Relaxed structures from a DFT study of these cases:
- C on O's site with added H near the interface of amorphous HfO2 on amorphous InGaZn4O7
- C on O's site near the interface of amorphous HfO2 on amorphous InGaZn4O7

They can include metastable forms and reference structures, such as a clean host or a free molecule. Learned potentials proposed many of the starting structures, and made any amorphous part.

A periodic cell (CGa11Hf40In11O156Zn44, charge +4), relaxed in r2SCAN:
263
Lattice="11 0 0 0 11 0 0 0 26.5684" pbc="T T T"
O 4.422 8.615 0.148
O 2.998 6.476 0.631
O 0.034 7.172 0.56
O 9.738 9.51 0.844
In 1.412 2.574 0.884
O 6.797 8.944 0.937
Zn 7.379 7.085 1.107
O 1.934 10.022 1.109
Zn 0.081 10.849 1.141
O 6.187 5.556 1.301
Zn 5.911 1.802 1.441
O 1.301 4.527 1.495
Zn 2.908 8.361 1.454
In 7.989 10.491 1.623
O 5.232 10.966 1.572
Zn 4.426 5.975 1.976
Zn 3.364 0.091 2.119
O 10.825 1.582 2.074
Zn 10.159 7.883 2.18
O 7.779 1.433 2.295
O 2.581 1.831 2.471
O 5.328 3.27 2.517
Zn 5.561 9.079 2.534
O 8.869 4.123 2.666
Zn 6.89 4.355 2.69
Ga 9.253 2.364 2.813
O 8.418 7.25 2.79
O 4.21 7.788 2.869
Zn 1.443 5.18 3.26
O 3.43 5.402 3.602
O 7.026 9.938 3.603
In 3.696 3.2 3.724
O 0.067 6.492 3.66
Zn 0.955 1.825 3.755
O 10.237 9.173 3.897
O 3.91 10.563 3.987
In 9.015 5.686 4.126
Zn 5.721 0.205 4.361
O 1.687 3.507 4.446
O 9.894 1.863 4.54
O 2.139 8.343 4.518
Zn 8.182 8.658 4.462
O 7.061 4.855 4.611
Ga 3.562 7.023 4.598
Zn 10.077 10.93 4.713
Ga 0.361 7.938 4.772
O 4.986 2.036 5.006
O 1.206 0.276 5.101
Ga 2.673 10.009 5.166
Zn 6.322 3.338 5.444
O 8.241 7.167 5.679
O 5.002 7.36 5.694
Zn 1.004 4.64 5.927
O 10.012 4.929 5.88
Zn 9.5 3.041 6.121
Zn 6.484 6.122 6.064
O 8.824 10.374 6.095
O 2.326 6.074 6.213
O 5.919 10.829 6.384
O 0.055 7.914 6.582
Ga 1.113 1.305 6.664
Zn 4.593 1.311 6.749
O 7.701 2.385 6.742
Zn 5.303 8.965 6.696
Ga 7.611 0.472 6.921
O 0.384 2.944 6.942
O 5.329 4.473 6.852
O 3.179 9.437 6.892
In 9.435 6.515 7.323
Zn 10.115 9.523 7.311
O 2.788 1.081 7.416
Zn 3.666 5.249 7.38
Zn 1.94 7.639 7.531
O 0.079 0.202 7.74
O 7.612 5.463 7.971
O 6.279 8.305 8.309
In 6.567 3.587 8.373
O 5.139 2.009 8.521
Ga 2.556 10.406 8.481
O 7.609 0.23 8.747
Zn 0.559 3.866 8.719
O 9.315 8.365 8.719
O 2.536 4.082 8.78
O 10.634 5.572 8.803
O 3.451 6.849 8.759
O 1.427 8.991 8.952
Zn 3.207 2.297 9.173
Zn 4.545 8.326 9.353
Zn 5.669 0.462 9.512
Ga 0.146 0.878 9.46
In 6.675 6.389 9.562
O 4.116 10.213 9.6
In 7.62 9.303 9.714
O 1.944 0.718 9.849
O 10.577 2.557 9.798
O 5.279 4.833 10.005
In 3.209 5.452 10.315
In 10.773 8.894 10.251
O 7.312 3.03 10.399
Zn 8.196 1.274 10.5
Ga 10.138 5.869 10.522
O 10.005 10.876 10.466
O 5.963 7.927 10.792
O 8.282 6.083 10.944
O 3.861 2.058 11.105
O 6.744 10.995 11.091
Zn 5.467 3.225 11.2
O 0.271 7.154 11.236
O 8.73 8.879 11.489
In 3.277 10.979 11.531
Zn 10.591 2.58 11.727
Zn 8.225 4.22 11.705
O 10.228 4.487 11.768
O 2.073 4.627 11.847
O 3.516 6.811 12.02
O 1.575 9.858 12.13
Zn 2.392 2.775 12.2
Zn 1.897 7.962 12.184
Ga 5.046 7.712 12.385
Zn 9.355 10.529 12.355
O 8.983 1.492 12.495
Zn 8.164 7.401 12.621
O 4.582 9.511 12.561
Zn 6.454 10.137 12.704
O 0.82 1.861 13.006
O 5.211 3.738 13.066
Zn 0.099 5.553 13.17
Zn 2.844 5.404 13.511
O 6.281 6.861 13.464
O 8.048 3.977 13.633
O 3.76 0.792 13.651
O 9.514 6.663 13.826
O 1.448 7.011 13.821
Zn 0.93 10.826 13.803
Zn 6.377 4.933 14.03
O 10.072 9.89 14.027
Ga 8.662 2.341 14.112
O 7.299 9.191 14.088
O 2.66 3.374 14.181
Hf 4.465 2.539 14.432
Zn 10.809 8.078 14.381
Zn 3.747 10.005 14.353
O 10.774 4.49 14.848
C 6.347 1.302 14.994
Hf 0.84 2.73 14.984
O 4.405 8.304 15.048
O 7.575 0.93 15.116
O 1.94 9.508 15.071
O 3.172 5.739 15.436
O 1.192 0.849 15.536
O 9.836 2.033 15.496
Hf 6.289 7.769 15.519
Hf 9.218 5.606 15.646
Hf 8.66 9.742 15.607
O 7.067 5.835 15.662
Hf 2.454 7.603 15.737
O 5.518 0.98 15.949
O 4.977 3.755 16.008
O 8.681 7.809 16.03
O 0.502 7.388 16.19
O 8.271 3.909 16.448
O 6.746 9.556 16.59
O 1.762 3.31 16.734
O 10.337 9.733 16.655
Hf 1.331 10.457 17.006
Hf 3.333 4.548 17.066
O 5.368 6.876 17.208
O 2.748 8.82 17.427
Hf 9.078 2.267 17.45
Hf 6.584 4.824 17.485
O 9.805 5.907 17.594
Hf 6.133 0.076 17.74
Hf 10.398 7.855 17.793
O 2.395 0.819 17.998
O 10.671 0.923 18.047
O 8.028 0.52 18.145
O 2.856 6.209 18.153
Hf 1.179 2.271 18.523
O 10.348 3.402 18.455
O 4.895 4.289 18.473
Hf 4.176 7.805 18.537
O 7.669 3.271 18.716
O 7.5 5.959 18.841
O 8.778 8.737 18.764
O 0.396 9.514 18.801
O 4.981 9.839 18.753
O 2.435 3.84 19.146
O 5.424 1.525 19.174
Hf 9.163 4.883 19.388
O 0.579 7.12 19.442
Hf 9.656 10.568 19.482
O 5.698 7.558 19.91
Hf 4.269 3.281 20.127
Hf 1.86 5.653 20.089
Hf 7.737 7.81 20.261
O 2.578 10.388 20.347
O 3.06 7.566 20.411
Hf 4.504 10.971 20.421
O 9.188 1.33 20.482
O 0.979 1.972 20.514
Hf 1.272 8.821 20.538
Hf 7.303 2.13 20.603
O 0.005 4.721 20.656
O 9.052 6.459 20.838
O 8.658 3.773 21.031
O 5.948 3.591 21.105
O 8.642 9.566 21.098
O 0.032 10.444 21.066
O 6.437 0.344 21.182
O 3.599 1.619 21.226
O 3.581 4.949 21.163
Hf 10.388 2.745 21.513
Hf 4.831 7.521 21.766
Hf 1.798 0.611 21.911
O 4.733 9.583 21.902
O 10.922 7.989 22.104
O 6.848 8.168 22.166
O 1.472 6.013 22.252
Hf 10.258 5.903 22.435
O 5.887 6.002 22.618
O 1.869 9.515 22.562
O 7.484 2.32 22.719
Hf 9.941 9.878 22.807
Hf 6.556 10.164 22.838
O 10.967 1.202 22.851
O 1.909 3.189 23.001
Hf 6.653 4.171 23.018
Hf 3.029 4.731 23.147
O 10.454 3.93 23.177
O 3.585 7.225 23.334
O 8.39 5.554 23.425
Hf 1.538 7.769 23.509
O 8.345 10.924 23.506
O 4.722 3.596 23.669
O 8.882 8.378 23.841
O 2.35 0.794 23.919
Hf 7.21 7.147 24.117
O 5.74 0.532 24.187
Hf 0.627 2.409 24.501
O 10.981 6.696 24.502
O 6.013 8.852 24.517
O 0.071 9.583 24.588
Hf 7.772 1.533 24.693
Hf 4.106 1.945 24.85
Zn 9.292 4.155 24.9
O 2.506 5.664 24.871
O 9.604 2.067 24.986
O 7.361 3.653 24.965
O 5.696 6.109 25.22
O 2.284 8.431 25.264
Hf 3.994 7.145 25.462
Hf 1.981 10.432 25.467
O 2.482 2.849 25.645
Hf 9.928 8.143 25.65
O 0.088 4.047 25.763
O 3.805 0.153 25.906
O 8.272 7.039 25.921
O 0.768 0.931 26.134
Hf 5.618 10.159 26.122
O 7.356 0.32 26.286
O 5.329 2.566 26.272
Zn 6.025 4.418 26.258
Hf 1.141 5.667 26.413

A periodic cell (CGa11Hf40In11O156Zn44, charge +4), relaxed in r2SCAN:
263
Lattice="11 0 0 0 11 0 0 0 26.5684" pbc="T T T"
O 4.404 8.658 0.078
O 2.965 6.49 0.639
O 10.961 7.172 0.59
In 1.517 2.59 0.834
O 6.776 9 0.912
O 9.71 9.54 0.929
Zn 7.336 7.144 1.145
Zn 0.104 10.871 1.054
O 1.892 10.043 1.167
O 6.18 5.584 1.337
Zn 2.859 8.409 1.371
O 5.211 0.014 1.539
Zn 5.895 1.842 1.472
O 1.315 4.527 1.48
In 7.971 10.542 1.62
Zn 4.398 5.972 1.942
O 10.86 1.626 2.012
Zn 3.33 0.087 2.052
Zn 10.149 7.94 2.214
O 7.772 1.472 2.33
O 2.63 1.867 2.45
Zn 5.545 9.168 2.494
O 5.366 3.298 2.601
O 8.888 4.139 2.661
Zn 6.92 4.382 2.702
Ga 9.289 2.378 2.765
O 8.407 7.267 2.82
O 4.24 7.821 2.776
Zn 1.456 5.16 3.26
O 3.433 5.438 3.622
O 7.043 9.951 3.601
Zn 0.979 1.83 3.69
O 0.084 6.454 3.679
In 3.714 3.212 3.757
O 10.296 9.126 3.918
O 3.955 10.538 3.923
In 9.035 5.688 4.121
Zn 5.742 0.226 4.341
O 9.938 1.839 4.496
O 1.708 3.491 4.461
Ga 3.696 7.109 4.462
O 2.195 8.29 4.535
Zn 8.197 8.655 4.463
O 7.084 4.852 4.638
Zn 10.149 10.907 4.649
Ga 0.415 7.888 4.782
O 1.262 0.264 5.044
O 5.007 2.025 5.026
Ga 2.722 9.992 5.103
Zn 6.346 3.329 5.45
O 8.253 7.159 5.707
O 5.035 7.341 5.681
O 10.007 4.878 5.862
Zn 0.986 4.584 5.958
O 8.914 10.342 6.049
Zn 9.515 2.997 6.076
Zn 6.51 6.103 6.08
O 2.249 5.941 6.443
O 5.984 10.8 6.365
Ga 1.179 1.277 6.609
O 0.08 7.862 6.584
O 7.727 2.362 6.716
Zn 5.36 8.944 6.696
Ga 7.686 0.447 6.836
Zn 4.66 1.268 6.757
O 3.28 9.45 6.81
O 5.369 4.444 6.92
O 0.385 2.868 6.96
In 9.467 6.457 7.302
Zn 10.163 9.477 7.291
O 2.848 1.091 7.376
Zn 3.706 5.204 7.439
Zn 1.91 7.482 7.623
O 0.248 0.093 7.719
O 7.671 5.389 8.038
O 6.374 8.23 8.297
Ga 2.622 10.36 8.343
In 6.613 3.525 8.417
O 7.784 0.177 8.64
O 5.221 1.924 8.554
Zn 0.627 3.751 8.734
O 10.709 5.465 8.717
O 9.471 8.287 8.746
O 3.55 6.758 8.866
O 1.572 8.917 8.947
O 2.578 3.991 8.985
Zn 3.342 2.234 9.222
Zn 5.866 0.341 9.423
Ga 0.239 0.816 9.419
Zn 4.65 8.261 9.359
O 4.232 10.166 9.446
In 6.705 6.319 9.605
In 7.788 9.186 9.678
O 2.051 0.685 9.782
O 10.607 2.455 9.843
O 5.355 4.733 10.109
Zn 8.371 1.222 10.335
In 10.956 8.825 10.306
In 3.3 5.383 10.436
Ga 10.224 5.757 10.419
O 10.106 10.805 10.423
O 7.37 2.919 10.466
O 6.039 7.877 10.819
O 8.409 5.983 10.902
O 7.036 10.753 10.917
O 0.485 6.957 11.134
O 4.034 1.908 11.225
In 3.323 10.823 11.285
Zn 5.562 3.237 11.415
O 8.987 8.751 11.524
Zn 8.393 4.102 11.661
O 10.398 4.41 11.733
Zn 10.767 2.48 11.811
O 1.603 9.731 11.911
O 2.221 4.573 12.137
O 3.711 6.741 12.114
Zn 2.142 7.915 12.127
Zn 9.385 10.525 12.27
Zn 2.684 2.69 12.36
O 4.611 9.575 12.443
Zn 8.406 7.222 12.536
Ga 5.186 7.774 12.503
O 9.148 1.478 12.576
Zn 6.583 10.255 12.671
Zn 0.528 5.643 12.801
O 1.101 1.676 12.977
O 5.083 4.063 13.233
O 6.631 7.035 13.424
C 5.928 0.877 13.514
O 8.091 4.072 13.579
Zn 3.409 5.219 13.617
Zn 1.045 10.746 13.643
O 4.651 0.845 13.816
O 1.47 7.149 13.765
O 9.732 6.446 13.855
O 10.229 9.833 13.935
O 6.537 1.917 13.972
Zn 6.482 5.14 13.95
Ga 8.638 2.371 14.152
O 7.243 9.507 14.344
O 2.968 2.97 14.364
Zn 10.783 7.982 14.402
Zn 4.091 9.985 14.356
O 4.542 8.088 14.681
O 10.329 3.463 14.795
O 2.244 9.785 14.883
Hf 1.105 2.57 15.042
Hf 4.815 2.703 15.001
Hf 9.193 5.144 15.378
Hf 8.892 10.144 15.41
O 2.972 5.725 15.486
Hf 2.588 7.699 15.475
O 0.797 0.793 15.611
O 8.672 1.183 15.602
O 7.279 5.888 15.64
Hf 6.543 7.863 15.582
O 5.047 4.225 16.162
O 0.682 7.875 16.187
O 8.506 8.248 16.184
O 8.055 3.678 16.312
O 5.07 1.301 16.383
O 1.792 3.364 16.776
O 10.294 9.883 16.754
O 5.85 9.318 16.929
Hf 1.348 10.299 16.974
O 9.82 5.917 17.082
O 5.475 6.755 17.105
O 2.945 8.876 17.165
Hf 3.298 4.784 17.31
Hf 8.769 2.171 17.536
Hf 6.622 4.851 17.522
Hf 10.198 7.9 17.584
Hf 5.789 0.198 17.802
O 2.106 0.76 18.038
O 7.762 0.394 18.203
O 10.392 0.991 18.224
Hf 4.503 8.071 18.232
O 10.216 3.494 18.254
O 2.984 6.428 18.38
Hf 0.975 2.321 18.527
O 7.325 3.097 18.586
O 4.889 4.396 18.587
O 0.495 9.327 18.739
O 7.729 6.009 18.798
O 8.829 8.722 18.913
O 4.706 10.019 19.042
O 2.336 3.949 19.17
O 0.165 6.7 19.194
Hf 9.571 5.185 19.297
O 5.251 1.609 19.368
Hf 9.483 10.62 19.521
O 5.627 7.562 19.873
Hf 4.181 3.368 20.186
Hf 1.778 5.748 20.204
Hf 7.698 7.774 20.312
O 8.99 1.328 20.513
O 0.723 2.068 20.505
Hf 7.183 2.249 20.558
O 8.652 3.866 20.638
Hf 1.188 8.985 20.568
Hf 4.431 0.104 20.688
O 2.46 10.497 20.69
O 10.997 4.704 20.789
O 2.713 7.625 20.755
O 9.018 6.515 20.999
O 10.863 10.485 21.055
O 5.859 3.655 21.2
O 8.367 9.65 21.211
O 3.424 1.8 21.288
O 3.47 4.983 21.294
O 6.314 0.555 21.403
Hf 10.116 2.837 21.562
Hf 4.73 7.494 21.749
Hf 1.63 0.894 21.976
O 4.774 9.557 21.958
O 10.99 8.029 22.062
O 6.778 8.058 22.175
O 1.377 5.937 22.387
Hf 10.163 5.972 22.589
O 7.727 2.572 22.666
O 5.748 6.002 22.678
Hf 6.715 10.079 22.724
O 10.793 1.218 22.944
O 1.615 3.115 22.864
Hf 10.003 9.934 22.928
O 1.493 9.779 23.027
Hf 6.516 4.202 23.096
O 10.26 3.992 23.239
Hf 2.816 4.569 23.22
O 3.601 7.462 23.418
O 8.264 5.552 23.52
Hf 1.562 7.731 23.499
O 8.359 10.972 23.552
O 4.588 3.562 23.672
O 8.893 8.342 23.789
O 2.416 0.963 23.874
O 5.742 0.675 24.233
Hf 7.14 7.179 24.159
O 10.943 6.787 24.507
O 6.145 8.983 24.507
Hf 0.452 2.502 24.555
Hf 7.732 1.542 24.682
O 2.421 5.759 24.821
Hf 4.091 1.924 24.892
O 10.768 9.806 24.856
O 7.187 3.615 25.028
Zn 9.118 4.204 24.989
O 9.517 2.149 25.16
Hf 1.867 10.458 25.171
O 5.635 6.144 25.262
O 2.106 8.425 25.327
O 2.38 3.045 25.485
Hf 3.931 7.171 25.472
Hf 9.867 8.185 25.709
O 3.708 0.112 25.849
O 10.965 4.176 25.76
O 8.206 7.089 25.948
O 0.823 0.996 26.079
Hf 5.591 10.229 26.078
O 7.316 0.413 26.319
Zn 5.916 4.437 26.324
O 5.094 2.657 26.427
Hf 1.092 5.707 26.426

A periodic cell (CGa11Hf40In11O156Zn44, charge +4), relaxed in r2SCAN:
263
Lattice="11 0 0 0 11 0 0 0 26.5684" pbc="T T T"
O 4.418 8.607 0.154
O 2.993 6.465 0.633
O 0.023 7.164 0.584
In 1.406 2.569 0.893
O 6.791 8.944 0.946
O 9.73 9.508 0.859
Zn 7.377 7.086 1.128
O 1.928 10.021 1.115
Zn 0.074 10.848 1.155
O 6.18 5.559 1.306
Zn 5.902 1.802 1.454
O 1.277 4.522 1.498
Zn 2.903 8.358 1.458
In 7.984 10.492 1.636
O 5.221 10.965 1.577
Zn 4.421 5.979 1.99
Zn 3.354 0.088 2.137
O 10.819 1.582 2.082
Zn 10.159 7.892 2.208
O 7.773 1.437 2.302
O 2.575 1.833 2.482
O 5.314 3.28 2.512
Zn 5.563 9.077 2.555
O 8.86 4.123 2.681
Zn 6.881 4.356 2.7
Ga 9.248 2.364 2.827
O 8.414 7.259 2.804
O 4.202 7.795 2.876
Zn 1.438 5.192 3.257
O 3.423 5.415 3.617
O 7.027 9.944 3.609
In 3.692 3.209 3.733
O 0.07 6.506 3.677
Zn 0.949 1.838 3.769
O 10.246 9.183 3.905
O 3.909 10.577 4.003
In 9.006 5.699 4.135
Zn 5.724 0.219 4.363
O 1.685 3.524 4.445
O 2.14 8.36 4.534
Zn 8.198 8.702 4.514
O 9.904 1.869 4.55
O 7.047 4.872 4.613
Ga 3.555 7.037 4.616
Zn 10.104 10.936 4.744
Ga 0.364 7.953 4.793
O 4.99 2.058 5.013
O 1.214 0.29 5.128
Ga 2.681 10.019 5.191
Zn 6.328 3.356 5.473
O 8.232 7.183 5.7
O 5 7.382 5.701
Zn 1.009 4.672 5.921
O 10.013 4.95 5.879
Zn 9.517 3.06 6.129
Zn 6.48 6.143 6.064
O 8.841 10.352 6.102
O 2.328 6.102 6.242
O 5.936 10.832 6.372
O 0.048 7.941 6.602
Ga 1.123 1.331 6.685
Zn 4.604 1.302 6.747
O 7.719 2.398 6.728
Zn 5.318 8.976 6.717
Ga 7.629 0.478 6.912
O 0.411 2.981 6.939
O 5.355 4.523 6.888
O 3.191 9.453 6.915
In 9.443 6.544 7.327
O 2.798 1.099 7.438
Zn 3.676 5.284 7.405
Zn 10.133 9.549 7.388
Zn 1.912 7.645 7.596
O 0.045 0.269 7.763
O 7.655 5.468 8.013
O 6.306 8.314 8.329
In 6.596 3.603 8.39
O 5.187 2.016 8.483
Ga 2.567 10.422 8.498
O 7.652 0.242 8.723
Zn 0.626 3.923 8.701
O 2.595 4.116 8.805
O 10.711 5.634 8.759
O 3.462 6.865 8.812
O 9.364 8.417 8.82
O 1.389 9.048 8.964
Zn 3.26 2.322 9.175
Zn 4.571 8.345 9.371
Zn 5.688 0.507 9.544
Ga 0.162 0.944 9.476
In 6.688 6.434 9.565
O 4.128 10.224 9.611
O 10.647 2.643 9.792
In 7.652 9.335 9.771
O 1.952 0.735 9.871
O 5.356 4.847 10.106
Zn 8.265 1.286 10.441
O 7.359 3.024 10.388
In 3.292 5.446 10.371
In 10.811 9.024 10.404
Ga 10.186 5.954 10.461
O 9.991 0.042 10.562
O 5.986 7.975 10.823
O 8.342 6.181 10.904
O 3.975 2.03 11.022
O 6.821 10.966 11.044
O 0.308 7.185 11.245
Zn 5.531 3.2 11.29
In 3.257 10.952 11.519
Zn 8.271 4.281 11.59
O 8.802 8.993 11.595
Zn 10.72 2.667 11.71
O 10.294 4.57 11.72
O 2.28 4.524 11.935
O 3.555 6.864 12.058
O 1.475 9.839 12.066
Zn 1.923 7.968 12.198
Zn 2.597 2.659 12.321
Ga 5.059 7.825 12.427
Zn 9.343 10.719 12.487
O 9.017 1.773 12.621
Zn 8.205 7.433 12.593
O 4.616 9.62 12.637
Zn 6.467 10.279 12.765
O 0.872 1.9 13.034
Zn 0.052 5.684 13.141
O 5.325 3.484 13.232
O 3.591 0.907 13.465
O 8.046 4.343 13.524
O 6.331 6.957 13.465
Zn 2.856 5.407 13.551
C 6.917 1.167 13.729
O 1.425 7.021 13.822
Zn 0.92 10.845 13.803
O 9.545 6.785 13.875
Zn 6.288 4.992 13.979
Ga 9.102 3.004 14.101
O 10.016 10.04 14.156
O 7.276 9.42 14.266
O 2.727 3.332 14.383
Zn 10.753 8.235 14.476
Zn 3.875 10.22 14.543
O 10.557 4.326 14.646
O 7.07 1.709 14.724
Hf 4.426 2.385 14.657
Hf 0.875 2.698 15.027
O 4.379 8.317 14.995
O 1.967 9.574 15.038
O 9.792 1.989 15.475
O 3.173 5.753 15.45
Hf 6.238 7.798 15.546
O 1.197 0.868 15.586
Hf 2.45 7.646 15.648
Hf 9.115 5.743 15.65
O 7.015 5.857 15.673
O 4.796 0.666 15.872
Hf 8.573 9.828 15.859
O 4.996 3.721 16.115
O 8.622 7.837 16.099
O 0.5 7.35 16.177
O 8.28 3.944 16.374
O 6.588 9.429 16.717
O 10.401 9.659 16.673
O 1.663 3.388 16.79
Hf 1.344 10.442 17.028
Hf 3.297 4.576 17.099
O 7.865 0.527 17.241
O 5.27 6.83 17.19
Hf 9.011 2.258 17.363
O 2.701 8.784 17.388
Hf 5.817 0.141 17.457
Hf 6.532 4.779 17.467
O 9.802 5.913 17.584
Hf 10.458 7.834 17.821
O 2.323 0.834 18.056
O 10.572 0.892 18.061
O 2.818 6.184 18.225
Hf 1.087 2.283 18.544
O 10.285 3.386 18.468
O 4.848 4.315 18.518
Hf 4.154 7.812 18.524
O 7.597 3.233 18.643
O 4.831 9.875 18.688
O 7.471 5.945 18.802
O 8.821 8.783 18.757
O 0.46 9.504 18.84
O 5.443 1.501 19.144
O 2.385 3.809 19.187
Hf 9.128 4.875 19.357
O 0.567 7.111 19.488
Hf 9.746 10.527 19.552
O 5.695 7.609 19.889
Hf 4.218 3.277 20.133
Hf 1.836 5.628 20.113
Hf 7.733 7.836 20.244
O 9.08 1.296 20.337
O 3.059 7.565 20.426
O 2.563 10.387 20.394
Hf 4.506 10.954 20.386
O 0.9 1.957 20.532
Hf 7.225 2.129 20.581
Hf 1.304 8.797 20.592
O 10.957 4.707 20.666
O 9.026 6.46 20.817
O 8.595 3.756 20.98
O 5.897 3.575 21.124
O 8.649 9.549 21.115
O 0.03 10.426 21.109
O 6.406 0.346 21.2
O 3.574 1.605 21.203
O 3.558 4.94 21.179
Hf 10.299 2.727 21.511
Hf 4.827 7.512 21.758
Hf 1.79 0.625 21.922
O 4.725 9.569 21.891
O 10.908 7.972 22.134
O 6.846 8.16 22.162
O 1.452 5.997 22.263
Hf 10.236 5.9 22.416
O 5.883 5.991 22.611
O 1.852 9.501 22.603
O 7.509 2.321 22.704
Hf 6.524 10.157 22.846
O 10.925 1.195 22.852
Hf 9.925 9.856 22.854
O 1.9 3.171 23.005
Hf 6.637 4.16 23.019
O 10.423 3.912 23.155
Hf 3.014 4.716 23.161
O 3.583 7.224 23.334
O 8.382 5.548 23.418
Hf 1.527 7.739 23.54
O 8.323 10.912 23.51
O 4.709 3.587 23.678
O 2.324 0.794 23.929
O 8.868 8.368 23.865
Hf 7.196 7.137 24.12
O 5.727 0.534 24.191
Hf 0.606 2.398 24.503
O 10.967 6.686 24.531
O 5.999 8.843 24.521
O 0.047 9.578 24.625
Hf 7.759 1.525 24.696
Hf 4.094 1.941 24.867
Zn 9.278 4.154 24.895
O 2.484 5.677 24.866
O 9.588 2.062 24.997
O 7.346 3.646 24.961
O 5.684 6.095 25.214
O 2.272 8.421 25.285
Hf 3.99 7.141 25.467
Hf 1.966 10.424 25.475
O 2.469 2.853 25.65
O 0.076 4.048 25.747
Hf 9.91 8.128 25.681
O 3.794 0.143 25.905
O 8.254 7.021 25.93
O 0.758 0.93 26.141
Hf 5.61 10.153 26.136
O 7.348 0.315 26.291
O 5.32 2.562 26.281
Zn 6.019 4.415 26.269
Hf 1.126 5.665 26.418
